Calculated properties

A cadmium-on-yttrium substitution (Cd<sub>Y</sub>) (site 2 of 2) in CaO<sub>6</sub>Y<sub>2</sub>Zr (R3, #146) (1/8 substitution) was studied in HSE06 hybrid DFT, where its calculated widest gap near the Fermi level equals 5.258 eV, its calculated gap between filled and empty levels equals 0.000 eV, its net spin moment of the cell equals 1 μB and its largest spin moment on one atom equals 0.243 μB. Ga<sub>2</sub>La<sub>3</sub>Rh<sub>18</sub>Si<sub>10</sub> (C2, #5) (close dopant pair) was studied in DFT (PBEsol), where its density of states within about 0.4 eV of the Fermi level equals 0.386 states/eV per atom and its interaction energy of the pair (negative for attraction) equals 0.006 eV. Within N12, Pb<sub>2</sub>SSe<sub>2</sub>Sn (100) (Imm2, #44) (6.3 Å slab) is found to have a calculated band gap of 0.38 eV. Within HSE12s, Sc5N4 (R-3m) is found to have a density of states within about 0.4 eV of the Fermi level of 0.325 states/eV per atom. Within HSE06 hybrid DFT, Ca<sub>4</sub>Eu<sub>2</sub>Pb<sub>3</sub>Sn<sub>5</sub> (C2, #5) (remark: doubtful: it includes the strain energy of another functional's geometry) is found to have an energy of mixing from EuCa2Sn4 and EuCa2Pb4 in the Immm structure of 9.798 meV/atom. La<sub>2</sub>N<sub>3</sub>OTa (100) (Immm, #71) (7.9 Å slab) was studied in r2SCAN meta-GGA, where its ionization energy equals 3.03 eV. Within HSE06 hybrid DFT, the (100) surface of Zr2PdAl2 (P4/mbm) (12.9 Å film) is found to have a calculated band gap of 0.00 eV. InSn5O3F3Br3 (P1) (middle pair) was studied in HSE06 hybrid DFT, where its calculated widest gap near the Fermi level equals 2.313 eV and its calculated gap between filled and empty levels equals 2.313 eV. Cu<sub>2</sub>S<sub>4</sub>Tl<sub>2</sub>Zr (010) (C2/m, #12) (7.4 Å slab) was studied in PET-MAD-S 1.6 (machine-learned potential), where its surface energy equals 0.46 J/m2. CuIn<sub>2</sub>MnS<sub>4</sub> (I-42m, #121) was studied in HSE06 hybrid DFT, where its density of states within about 0.4 eV of the Fermi level equals 0.279 states/eV per atom, its spin polarisation near the Fermi level equals -52.90 % and its largest spin moment on one atom equals 4.225 μB. α-Li<sub>2</sub>O (311) (5.5 Å slab) was studied in DFT (PBEsol), where its ionization energy equals 3.65 eV. Within mBJ, OPb<sub>2</sub>Po (P4/nmm, #129) is found to have a calculated band gap of 0.97 eV. CrRu<sub>3</sub> (001) (Pmmn, #59) (13.8 Å slab) was studied in r2SCAN+rVV10, where its work function equals 4.77 eV. Within EV93, the (11-20) surface of hexagonal Gd2O3 (P-3m1) (3.7 Å film) is found to have an ionization energy of 3.78 eV. Within r2SCAN meta-GGA, Cd2Zn4S2Te3Se (C2) is found to have a volume of 23.8 Å³/atom. A (110)-oriented slab of AgAu<sub>8</sub> (slab thickness ca. 12 Å, Miller indices {100} in the underlying cubic lattice, Pt substitution at the outermost Au positions) was studied in r2SCAN meta-GGA, where its work function equals 5.83 eV. Within r2SCAN meta-GGA, a neutral Zr-on-Pd antisite (8-fold site) in Mg3ZrPd4 (P4/mmm) (32-atom cell, from the pure elements) is found to have a formation energy of 2.85 eV. Pd substituting for Rh in NbRhNi4 (F-43m) (1 in 4) was studied in r2SCAN+rVV10 (remark: doubtful: a missing or small moment may come from starting with too little spin, or none), where its density of states within about 0.4 eV of the Fermi level equals 1.021 states/eV per atom. The (11-20) surface of SrAu3 (R-3m) (11.7 Å film) was studied in HISS, where its calculated band gap equals 0.00 eV. Within r2SCAN+rVV10, a neutral titanium vacancy (V<sub>Ti</sub>) (11-fold site) in AlTi<sub>2</sub> (P6<sub>3</sub>/mmc, #194) (36-atom supercell) is found to have a density of states within about 0.4 eV of the Fermi level of 1.013 states/eV per atom. In<sub>2</sub>Mg<sub>5</sub>Pd (I4/mmm, #139) was studied in DFT (PBEsol), where its transverse speed of sound in a polycrystal equals 2.062 km/s and its elastic Debye temperature equals 254.4 K. Within r2SCAN meta-GGA, AgAu<sub>3</sub>CaSr (C2, #5) (remark: doubtful: the cell and its end members may not have kept one structure) is found to have an energy of mixing from Sr2Au3Ag and Ca2Au3Ag in the Fmmm structure of 5.382 meV/atom. Within HSE06 hybrid DFT, Cd<sub>2</sub>S<sub>3</sub>Se<sub>2</sub>Zn<sub>3</sub> (11-20) (R3m, #160) (8.0 Å slab) is found to have a calculated band gap of 2.77 eV. Within DFT (PBEsol), GeMg<sub>4</sub>N<sub>8</sub>Sn<sub>3</sub> (P1, #1) is found to have a mean electron effective mass of 0.17 m_e.